{"compound": "HfGa2", "space_group": "Cmmm", "system": "neutral Hf on the Ga site (HfGa) (site 3 of 3), 36-atom cell", "method": "SCAN+rVV10", "N(E) within ~0.4 eV of EF [states/eV per atom]": 0.383}
{"compound": "CaHe2ZrF6", "space_group": "Fm-3m", "system": "(110) surface, 9.0 Å film", "method": "HSE06", "theoretical lowest direct band-gap energy E_dir [eV]": 7.220}
{"compound": "La3Au2Si4", "space_group": "C2/m", "method": "PET-MAD-S 1.6 (machine-learned potential)", "lowest zone-center optical phonon frequency (negative if imaginary) [cm^-1]": 31.09}
{"compound": "Ag2V3S6Te", "space_group": "P-62m", "system": "(10-10) face, 14.1 Å film", "method": "r2SCAN+rVV10", "remark": "doubtful: it includes the strain energy of another functional's geometry", "E_surf [J/m²]": 1.18}